Computed values

| formula | symmetry | method | volume [Å³/atom] |
|---|---|---|---|
| W3Mo2Ru5 | P4/mmm | MACE-MPA-0 (machine-learned potential) | 15 |